Computed values

According to MS0, a tantalum-on-titanium substitution in Mo<sub>2</sub>TiSi<sub>2</sub>C<sub>5</sub> [R3m, rhombohedral] (1 in 4) has a density of states within about 0.4 eV of the Fermi energy of 0.351 states/eV per atom. According to PET-OMat-S+D3(BJ) (machine-learned potential), a tin-on-arsenic substitution (site 1 of 5) in Al<sub>4</sub>Ga<sub>3</sub>P<sub>2</sub>As<sub>5</sub> [R3m, rhombohedral] (1 in 15) has a substitution energy E<sub>sub</sub> of 1.5 eV. According to DFT (r2SCAN), Bi<sub>3</sub>Cu<sub>4</sub>Sr<sub>4</sub>Sb [Imm2, orthorhombic] has an atomic volume of 27 Å^3/atom. According to PBEsol+D3(BJ), Zn<sub>3</sub>Cd<sub>3</sub>S<sub>4</sub>Se<sub>2</sub> [Cm, monoclinic] (remark: doubtful: it includes the strain energy of another functional's geometry) has a formation energy of -0.7 eV per atom. According to AM05, an antimony-on-germanium substitution (3-fold site) in Hf<sub>2</sub>Ge<sub>3</sub>SiN<sub>8</sub> [Cm, monoclinic] (1 in 6) (remark: doubtful: it includes the strain energy of another functional's geometry) has a substitution energy E<sub>sub</sub> of 2.0 eV. At the DFT (PBEsol) level, a slab model of the (001) surface of InCaF<sub>6</sub> (about 13 Å thick) shows an E<sub>vac</sub> − E<sub>F</sub> of 9.6 eV. According to DFT-LDA, Al<sub>4</sub>GaIn<sub>3</sub>As<sub>8</sub> [Pm, monoclinic] has a calculated widest band gap in the vicinity of the Fermi level of 0.497 eV and a calculated occupied-unoccupied gap of 0.497 eV. At the DFT (r2SCAN) level, a (10-10) slab of SnNiCuAg [R-3m, rhombohedral] (3.8 Å film) shows a surface energy per unit area of 1.1 J m-2. According to hybrid DFT (HSE06), a neutral vacant copper site in Cu<sub>3</sub>Pt<sub>5</sub> [R-3m, rhombohedral] (32-atom cell) has a density of states within about 0.4 eV of the Fermi energy of 0.472 states/eV per atom. According to DFT (r2SCAN), a bromine-on-tellurium substitution (site 2 of 3) in a sheet of dibismuth tritelluride (Bi<sub>2</sub>Te<sub>3</sub>) (1 in 18) has a lattice parameter a of 4.443 Å, a b of 11.05 Å, a thickness excluding van der Waals radii of 6.473 Å, an average distance from the impurity site to the 3 nearest atoms of 3.129 Å and a change in the in-plane area per atom of 1.331 %. At the DFT-LDA level, a (100) slab of trinickel silicide (Ni<sub>3</sub>Si) [I4/mmm, tetragonal] (7.0 Å film) shows an E<sub>vac</sub> − E<sub>F</sub> of 4.8 eV. According to HSEsol, a boron-on-carbon substitution in CsC<sub>2</sub>O<sub>2</sub> [C2/m, monoclinic] (1 in 16) has a calculated widest band gap in the vicinity of the Fermi level of 2.619 eV, a calculated occupied-unoccupied gap of 1.419 eV, a net spin magnetisation per cell of 1 μ_B and a maximum site-projected spin moment of 0.111 μ_B. According to DFT (r2SCAN), Ir<sub>2</sub>VTeSe<sub>5</sub> [Cm, monoclinic] has a magnetization M of 0.2 Bohr magnetons per atom. According to DFT (PBEsol), W6Mo [I4/mmm] has a density of states within about 0.2 eV of the Fermi energy of 0.501 states/eV per atom. At the HISS level, a (101) slab of FeMn<sub>4</sub>Ta<sub>5</sub> [P4/mmm, tetragonal] (8.9 Å film) shows an E<sub>vac</sub> − E<sub>F</sub> of 4.0 eV. At the r2SCAN+SOC level, a neutral vacant indium site (site 3 of 5) in In<sub>7</sub>AgBa<sub>2</sub> [P-4m2, tetragonal] (30-atom cell) shows a density of states within about 0.4 eV of the Fermi energy of 0.376 states/eV per atom. At the DFT (r2SCAN) level, Cd4HgSSe4 [Imm2] shows an atomic volume of 28 Å^3/atom. At the PET-OMAD-S (machine-learned potential) level, Mo<sub>5</sub>W<sub>4</sub> [I4/mmm, tetragonal] shows a compression modulus of 276 GPa. At the DFT (r2SCAN) level, Cu<sub>3</sub>TiTe<sub>3</sub>Se [R3m, rhombohedral] shows a lattice parameter a of 8.295 Å and a lattice constant c of 10.12 Å. At the DFT (r2SCAN) level, the (001) surface of CaFeGe2O6 [C2/c] (5.2 Å film) shows a maximum site-projected spin moment of 3.493 μ_B. At the DFT (r2SCAN) level, Ni substituting for Cu (site 3 of 3) in Ti3Cu4Al [Pmm2] (1 in 16) shows a substitution energy E<sub>sub</sub> of -0.4 eV. At the DFT (r2SCAN) level, the (0001) surface of TaIr3 [R-3m] (17.8 Å film) shows a density of states within about 0.2 eV of the Fermi energy of 0.529 states/eV per atom. At the DFT (r2SCAN) level, Pb<sub>3</sub>Mg<sub>2</sub>S<sub>3</sub>Se<sub>2</sub> [R-3m, rhombohedral] shows an atomic volume of 24 Å^3/atom. According to EAM (force field), AlCuW [P3<sub>1</sub>12, trigonal] has a compression modulus of 123 GPa. According to PBEsol+U, a zirconium-on-tantalum substitution in NbTaLi<sub>2</sub>O<sub>6</sub> [R3, rhombohedral] (1 in 4) has a net spin magnetisation per cell of 0.999 μ_B and a maximum site-projected spin moment of 0.097 μ_B. According to PBEsol+DMFT, a germanium-on-silicon substitution in vanadium disilicide (VSi<sub>2</sub>) [I4/mmm, tetragonal] (1 in 18) has a largest screened d-shell local moment in the paramagnetic phase of 0.162 μ_B and a largest instantaneous d-shell magnetic moment of 1.836 μ_B. According to DFT (r2SCAN), a (101) slab of GaCu<sub>2</sub>La<sub>2</sub> [P4/mbm, tetragonal] (5.2 Å film) has a mean NN distance of 2.661 Å, a film thickness measured between the outermost atomic centers of 4.049 Å and a min. internuclear distance of 2.412 Å. At the DFT (r2SCAN) level, SnCd<sub>2</sub>SiAs<sub>4</sub> [I-4, tetragonal] shows an atomic volume of 26 Å^3/atom. According to HISS, the (001) surface of Y3Cu4Si2 [C2/m] (23.0 Å film) (remark: doubtful: it includes the strain energy of another functional's geometry) has a surface energy per unit area of 1.3 J m-2. According to DFT (r2SCAN), Ta<sub>6</sub>Hf<sub>2</sub>Si<sub>3</sub>Ge [C2, monoclinic] has a calculated energy gap of 0.0 eV. According to DFT (PBEsol), a neutral vacant iridium site (5-fold site) in Ir<sub>2</sub>NpSi<sub>2</sub> [Cmme, orthorhombic] (30-atom cell) (remark: not the ground state) has a density of states within about 0.4 eV of the Fermi energy of 1.649 states/eV per atom, a spin polarisation in the vicinity of the Fermi level of 69.26 %, a net spin magnetisation per cell of 21 μ_B and a maximum site-projected spin moment of 3.293 μ_B. According to DFT-LDA, Cd4S3Se [C2/m] has a density of states within about 0.2 eV of the Fermi energy of 0.229 states/eV per atom.